Simulation summary

4H-silicon carbide, carbon-site sodium, 4H phase, 1×10²⁰ cm⁻³ of off-center Na_C(h) in the +3 charge state, akin to a vacancy-interstitial complex, without electron-phonon scattering, orientationally averaged / r2SCAN + T-matrix and Boltzmann transport (remark: this method missed its lab check on dopants that give free carriers; the defect's scattering is probably a little low) / lattice thermal conductivity at 300 K (free paths limited by boundaries to 20 nm) 22.4 W/(m K) / lattice thermal conductivity at 300 K (free paths limited by boundaries to 100 nm) 43.5 W/(m K) / lattice thermal conductivity at 300 K (free paths limited by boundaries to 1000 nm) 68.6 W/(m K)
gas-phase dissociation MoCl5(SMe)⁺ (rearranged) → MoCl4(SMe)⁺ (rearranged) + Cl / ωB97M-V//ωB97X-D3(BJ) (remark: not checked against measurements) / dissociation energy at 0 K 1.79 eV